According to PBEsol, a sheet of GeS (fixed GeSe cell) has a mean distance to the nearest neighbour of 2.358 Å, a height between the outermost atoms of 2.391 Å and a mean distance from the S site to its 3 nearest neighbours of 2.492 Å.
According to PET-OMAD-S (machine-learned potential), hexagonal diamond Sn (P63/mmc) has a shear modulus (Hill average) of 16.65 GPa, a Young's modulus (Hill average) of 43.95 GPa, an elastic constant C11 of 63.12 GPa, an elastic constant C12 of 30.57 GPa, an elastic constant C13 of 26.99 GPa and an elastic constant C33 of 70.18 GPa. Measurements on Sn (I41/amd) find a Young's modulus of 53.94 GPa (polycrystal, 298 K). Measurements on Sn (tetragonal, I41/amd) find a shear modulus of 18.4 GPa.
According to CHGNet 0.3.0 (machine-learned potential), ferroelectric orthorhombic HfO₂ (+3% equibiaxial strain in (001)) (remark: doubtful) has an energy relative to the unstrained cell of 12.73 meV/atom and a mean in-plane stress, positive in tension of 0.524 GPa.
According to PBEsol, wurtzite HgTe (P63mc) has a lowest optical phonon at the zone centre (negative if imaginary) of 17.52 cm⁻¹.
According to HSE06@PBE, B1 ClNa (uniaxial strain ε = +1% along [001]) has a calculated smallest direct gap of 6.459 eV. Experiment gives unstrained ClNa (Fm-3m) a band gap of 8.72 eV (from Wannier series limit, n=1 and 2 lines, optical exciton series).
At the PBE level, rhombohedral Ge₅Sn (No. 155) shows a density of states within about 0.2 eV of the Fermi level of 0.500 states/eV per atom.
According to PBEsol, Ba2FeVO6 (Pmm2) (-0.8% uniaxial strain along [100]) has a density of states within about 0.2 eV of the Fermi level of 0.274 states/eV per atom, a spin polarisation near the Fermi level of -39.44 %, a largest spin moment on one atom of 3.182 μB, an energy relative to the unstrained cell of 0.463 meV/atom and a uniaxial stress, positive in tension of -1.556 GPa.
At the GFN1-xTB (tight binding) level, rock salt NTi (No. 225) (+3% equibiaxial strain in (110)) shows an energy relative to the unstrained cell of 20.56 meV/atom and a mean in-plane stress, positive in tension of 10.81 GPa.